Computed values

Crystal	Space group	Case	Functional	Nearest-neighbor distance averaged over all atoms [Å]	Mean distance d_avg of the 6 nearest atoms from the Ge site [Å]
Ge3SSeTe	#156	on the lattice of Sn3SSeTe	r²SCAN	2.755	3.092